Relaxed structures from a DFT study of the reaction B(C2H5)3(g) → B(C2H5)2* + C2H5* (dissociative adsorption; B(C2H5)2 goes to the N rest atom and C2H5 to the Ga adatom) at an adatom and the nearest rest atom (bare Ga and bare N) on clean GaN(000-1)-2×2 with Ga adatoms

They can include metastable forms and reference structures, such as a clean host or a free molecule. Learned potentials proposed many of the starting structures, and made any amorphous part.

A slab (BC6Ga51H33N51), relaxed in r2SCAN+rVV10 with the first 45 atoms held:
142
Lattice="11.0051 0 0 -5.5026 9.5307 0 0 0 30" pbc="T T F"
H 0.884 0.057 6
H 2.359 0.795 6
H 7.762 2.325 6
H 6.386 3.234 6
H 7.861 3.972 6
H 2.26 5.502 6
H 0.884 6.411 6
H 2.359 7.149 6
H -3.243 8.679 6
N 1.834 0 6.337
N 7.337 3.177 6.337
N 1.834 6.354 6.337
H 7.337 0 6.707
H -0.917 1.588 6.707
H 4.586 1.588 6.707
H 1.834 3.177 6.707
H -0.917 4.765 6.707
H 4.585 4.765 6.707
H -3.668 6.354 6.707
H -0.917 7.942 6.707
H 4.585 7.942 6.707
Ga 1.834 0 8.277
Ga 7.337 0 8.277
Ga -0.917 1.588 8.277
Ga 4.586 1.588 8.277
Ga 1.834 3.177 8.277
Ga 7.337 3.177 8.277
Ga -0.917 4.765 8.277
Ga 4.585 4.765 8.277
Ga -3.668 6.354 8.277
Ga 1.834 6.354 8.277
Ga -0.917 7.942 8.277
Ga 4.585 7.942 8.277
N 3.668 0 8.915
N 9.171 0 8.915
N 0.917 1.588 8.915
N 6.42 1.588 8.915
N -1.834 3.177 8.915
N 3.668 3.177 8.915
N 0.917 4.765 8.915
N 6.42 4.765 8.915
N -1.834 6.354 8.915
N 3.668 6.354 8.915
N -4.585 7.942 8.915
N 0.917 7.942 8.915
Ga 3.665 3.183 10.85
Ga 9.167 0.004 10.853
Ga 0.923 1.586 10.857
Ga 6.429 1.59 10.862
Ga 9.163 3.169 10.866
Ga 0.928 4.765 10.866
Ga 6.418 4.759 10.856
Ga 3.664 6.347 10.867
Ga -1.837 6.361 10.853
Ga -4.578 7.947 10.866
Ga 0.916 7.943 10.856
Ga -1.841 9.524 10.862
N 1.835 0.01 11.531
N -0.902 1.586 11.508
N 4.586 1.587 11.463
N 1.835 3.165 11.527
N 7.327 3.181 11.53
N -0.916 4.763 11.453
N 4.594 4.76 11.524
N 7.327 6.343 11.506
N 1.828 6.366 11.513
N -0.907 7.949 11.525
N 4.586 7.941 11.467
N 1.825 9.525 11.525
Ga 4.584 1.588 13.373
Ga -0.915 4.764 13.371
Ga 4.585 7.944 13.391
Ga 1.826 0.027 13.487
Ga -0.891 1.584 13.458
Ga 1.828 3.149 13.485
Ga 7.318 3.197 13.487
Ga 4.61 4.758 13.48
Ga 7.32 6.334 13.454
Ga 1.825 6.375 13.463
Ga -0.893 7.95 13.482
Ga 1.818 9.51 13.479
N 9.169 0 14.032
N -1.828 3.177 14.009
N 0.916 4.765 14.012
N -1.835 6.348 14.004
N 3.671 6.354 14.025
N -4.586 7.944 14.026
N 3.684 0.032 14.077
N 6.386 1.585 14.071
N 3.688 3.146 14.079
N 0.911 1.587 14.265
N 6.419 4.773 14.255
N 0.921 7.938 14.259
Ga -1.771 3.281 15.926
Ga 0.798 4.761 15.928
Ga -1.778 6.245 15.919
Ga 3.734 6.453 15.945
Ga 6.302 7.951 15.947
Ga 3.723 0.098 15.994
Ga 6.304 1.587 15.983
Ga 3.727 3.078 15.997
Ga 3.718 9.43 15.958
Ga 0.909 1.59 16.339
Ga 6.421 4.774 16.322
Ga 0.914 7.929 16.324
N -0.916 4.766 16.625
N 4.585 7.943 16.636
N 7.39 0.105 16.72
N 9.957 1.593 16.729
N 7.407 3.084 16.65
N 1.891 3.284 16.691
N 4.465 4.764 16.724
N 1.894 6.246 16.717
N -3.608 6.458 16.715
N -1.047 7.925 16.669
N -3.606 9.427 16.728
N 4.591 1.587 16.893
Ga 8.237 1.618 17.67
Ga 2.732 4.774 17.655
Ga -2.745 7.912 17.655
H -0.01 8.976 18.512
B 4.625 1.554 18.634
H 2.358 1.75 18.744
H 6.074 3.39 18.738
H 6.81 1.825 19.05
C 4.917 0.026 19.227
C 5.876 2.442 19.243
C 3.213 2.081 19.339
H 3.793 4.226 19.375
H -2.733 8.978 19.371
H 1.98 3.911 19.487
C 2.995 3.551 19.746
H -1.546 7.606 19.65
C -1.73 8.686 19.767
H 5.594 0.148 20.079
H 3.134 1.527 20.28
C 5.879 2.668 20.756
H 3.039 3.725 20.825
H -1.915 8.815 20.839
H 5.206 3.479 21.035
H 6.868 2.951 21.124
H 5.563 1.781 21.31

A slab (BC6Ga51H33N51), relaxed in r2SCAN+rVV10 with the first 45 atoms held:
142
Lattice="11.0051 0 0 -5.5026 9.5307 0 0 0 30" pbc="T T F"
H 0.884 0.057 6
H 2.359 0.795 6
H 7.762 2.325 6
H 6.386 3.234 6
H 7.861 3.972 6
H 2.26 5.502 6
H 0.884 6.411 6
H 2.359 7.149 6
H -3.243 8.679 6
N 1.834 0 6.337
N 7.337 3.177 6.337
N 1.834 6.354 6.337
H 7.337 0 6.707
H -0.917 1.588 6.707
H 4.586 1.588 6.707
H 1.834 3.177 6.707
H -0.917 4.765 6.707
H 4.585 4.765 6.707
H -3.668 6.354 6.707
H -0.917 7.942 6.707
H 4.585 7.942 6.707
Ga 1.834 0 8.277
Ga 7.337 0 8.277
Ga -0.917 1.588 8.277
Ga 4.586 1.588 8.277
Ga 1.834 3.177 8.277
Ga 7.337 3.177 8.277
Ga -0.917 4.765 8.277
Ga 4.585 4.765 8.277
Ga -3.668 6.354 8.277
Ga 1.834 6.354 8.277
Ga -0.917 7.942 8.277
Ga 4.585 7.942 8.277
N 3.668 0 8.915
N 9.171 0 8.915
N 0.917 1.588 8.915
N 6.42 1.588 8.915
N -1.834 3.177 8.915
N 3.668 3.177 8.915
N 0.917 4.765 8.915
N 6.42 4.765 8.915
N -1.834 6.354 8.915
N 3.668 6.354 8.915
N -4.585 7.942 8.915
N 0.917 7.942 8.915
Ga 3.665 3.184 10.85
Ga 9.166 0.006 10.854
Ga 0.923 1.586 10.856
Ga 6.43 1.59 10.862
Ga 9.164 3.173 10.867
Ga 0.923 4.765 10.867
Ga 6.419 4.759 10.856
Ga 3.662 6.344 10.866
Ga -1.834 6.358 10.854
Ga -4.575 7.945 10.866
Ga 0.916 7.943 10.856
Ga -1.841 9.523 10.862
N 1.835 0.011 11.531
N -0.903 1.592 11.506
N 4.586 1.587 11.461
N 1.834 3.167 11.524
N 7.329 3.181 11.53
N -0.916 4.764 11.474
N 4.596 4.759 11.525
N 7.332 6.34 11.506
N 1.825 6.363 11.512
N -0.908 7.947 11.524
N 4.586 7.94 11.452
N 1.823 9.525 11.525
Ga 4.586 1.588 13.37
Ga -0.917 4.765 13.402
Ga 4.586 7.942 13.371
Ga 1.826 0.025 13.489
Ga -0.894 1.594 13.455
Ga 1.824 3.152 13.479
Ga 7.321 3.198 13.485
Ga 4.612 4.76 13.483
Ga 7.331 6.33 13.455
Ga 1.817 6.37 13.461
Ga -0.891 7.945 13.479
Ga 1.816 9.51 13.483
N 9.177 0.001 14.003
N 9.168 3.177 14.037
N 0.918 4.762 14.037
N -1.832 6.356 14.036
N 3.665 6.358 14.005
N 6.417 7.935 14.005
N 3.689 0.027 14.071
N 6.386 1.591 14.071
N 3.682 3.145 14.07
N 0.909 1.592 14.258
N 6.427 4.77 14.258
N 0.918 7.934 14.258
Ga 3.722 6.461 15.922
Ga 6.299 7.933 15.922
Ga 3.736 9.43 15.921
Ga 3.728 0.096 15.984
Ga 6.306 1.59 15.984
Ga 3.722 3.077 15.983
Ga -1.786 3.278 15.965
Ga 0.805 4.754 15.965
Ga -1.769 6.261 15.963
Ga 0.9 1.584 16.328
Ga 6.426 4.781 16.328
Ga 0.929 7.928 16.328
N 7.414 0.093 16.643
N -0.917 4.765 16.638
N 4.465 4.784 16.643
N 4.585 7.942 16.614
N -3.625 9.416 16.643
N 9.954 1.585 16.727
N 7.386 3.071 16.729
N 1.9 3.271 16.729
N 1.904 6.238 16.727
N -3.603 6.47 16.727
N -1.032 7.951 16.729
N 4.585 1.588 16.886
Ga 8.236 1.555 17.68
Ga 2.788 4.764 17.68
Ga -2.77 7.973 17.68
H 2.391 1.075 18.528
H 5.238 3.744 18.529
H 0.623 9.474 18.528
B 4.585 1.588 18.626
H 6.8 1.458 19.133
H 3.59 3.57 19.134
H -2.136 9.265 19.133
C 5.896 0.768 19.199
C 3.22 0.862 19.199
C 4.64 3.133 19.2
C 5.892 0.2 20.616
C 2.73 1.15 20.616
C 5.134 3.412 20.616
H 2.484 2.21 20.714
H 6.175 3.096 20.713
H -0.406 8.987 20.713
H 1.813 0.595 20.834
H 5.111 4.483 20.836
H 1.327 9.214 20.834
H 3.457 0.906 21.389
H 5.738 0.951 21.388
H 4.56 2.902 21.389

A slab (BC6Ga51H33N51), relaxed in r2SCAN+rVV10 with the first 45 atoms held:
142
Lattice="11.0051 0 0 -5.5026 9.5307 0 0 0 30" pbc="T T F"
H 0.884 0.057 6
H 2.359 0.795 6
H 7.762 2.325 6
H 6.386 3.234 6
H 7.861 3.972 6
H 2.26 5.502 6
H 0.884 6.411 6
H 2.359 7.149 6
H -3.243 8.679 6
N 1.834 0 6.337
N 7.337 3.177 6.337
N 1.834 6.354 6.337
H 7.337 0 6.707
H -0.917 1.588 6.707
H 4.586 1.588 6.707
H 1.834 3.177 6.707
H -0.917 4.765 6.707
H 4.585 4.765 6.707
H -3.668 6.354 6.707
H -0.917 7.942 6.707
H 4.585 7.942 6.707
Ga 1.834 0 8.277
Ga 7.337 0 8.277
Ga -0.917 1.588 8.277
Ga 4.586 1.588 8.277
Ga 1.834 3.177 8.277
Ga 7.337 3.177 8.277
Ga -0.917 4.765 8.277
Ga 4.585 4.765 8.277
Ga -3.668 6.354 8.277
Ga 1.834 6.354 8.277
Ga -0.917 7.942 8.277
Ga 4.585 7.942 8.277
N 3.668 0 8.915
N 9.171 0 8.915
N 0.917 1.588 8.915
N 6.42 1.588 8.915
N -1.834 3.177 8.915
N 3.668 3.177 8.915
N 0.917 4.765 8.915
N 6.42 4.765 8.915
N -1.834 6.354 8.915
N 3.668 6.354 8.915
N -4.585 7.942 8.915
N 0.917 7.942 8.915
Ga 3.665 3.183 10.85
Ga 9.165 0.006 10.853
Ga 0.924 1.586 10.856
Ga 6.429 1.59 10.862
Ga 9.164 3.173 10.867
Ga 0.924 4.765 10.867
Ga 6.419 4.758 10.856
Ga 3.662 6.345 10.866
Ga -1.834 6.359 10.854
Ga -4.575 7.946 10.866
Ga 0.916 7.943 10.857
Ga -1.841 9.523 10.862
N 1.836 0.011 11.532
N -0.903 1.59 11.504
N 4.586 1.587 11.462
N 1.834 3.167 11.524
N 7.328 3.181 11.53
N -0.916 4.764 11.47
N 4.595 4.759 11.525
N 7.332 6.34 11.505
N 1.826 6.364 11.514
N -0.908 7.948 11.526
N 4.586 7.94 11.453
N 1.823 9.525 11.526
Ga 4.585 1.59 13.371
Ga -0.916 4.766 13.395
Ga 4.584 7.94 13.373
Ga 1.827 0.025 13.49
Ga -0.893 1.592 13.453
Ga 1.825 3.152 13.48
Ga 7.32 3.197 13.486
Ga 4.611 4.759 13.482
Ga 7.33 6.33 13.453
Ga 1.819 6.372 13.463
Ga -0.89 7.947 13.482
Ga 1.815 9.51 13.483
N 9.175 0 14.005
N -1.834 3.177 14.027
N 0.918 4.762 14.033
N -1.832 6.356 14.031
N 3.666 6.356 14.012
N 6.417 7.935 14.002
N 3.691 0.031 14.077
N 6.384 1.59 14.073
N 3.683 3.146 14.075
N 0.909 1.592 14.255
N 6.424 4.771 14.256
N 0.918 7.934 14.26
Ga 3.727 6.455 15.931
Ga 6.299 7.933 15.918
Ga 3.73 9.426 15.924
Ga 3.732 0.103 15.992
Ga 6.306 1.591 15.987
Ga 3.723 3.082 15.991
Ga -1.781 3.279 15.951
Ga 0.802 4.754 15.958
Ga -1.769 6.262 15.957
Ga 0.9 1.584 16.322
Ga 6.422 4.779 16.324
Ga 0.926 7.931 16.334
N -0.918 4.765 16.633
N 4.586 7.941 16.616
N -3.625 9.413 16.636
N 7.409 0.094 16.658
N 9.956 1.584 16.72
N 7.397 3.071 16.7
N 1.895 3.27 16.724
N 4.467 4.775 16.672
N 1.901 6.239 16.725
N -3.604 6.469 16.722
N -1.032 7.952 16.725
N 4.588 1.604 16.905
Ga 8.243 1.564 17.671
Ga 2.772 4.768 17.674
Ga -2.768 7.968 17.674
H 2.43 0.906 18.5
B 4.568 1.618 18.636
H 6.289 4.039 18.658
H 0.661 9.526 18.704
H 6.793 1.619 19.052
H 3.55 3.66 19.052
H -1.969 9.19 19.113
C 3.253 0.756 19.191
C 5.928 0.91 19.248
C 4.458 3.082 19.406
C 5.668 3.998 19.549
H 5.394 5.021 19.818
H 4.124 2.856 20.423
H 6.309 3.621 20.352
C 2.679 0.968 20.592
H 2.193 1.944 20.649
C 5.975 0.609 20.743
H 1.907 0.226 20.816
H 6.955 0.231 21.046
H -0.253 9.364 20.992
H 3.421 0.922 21.388
H 5.751 1.482 21.358
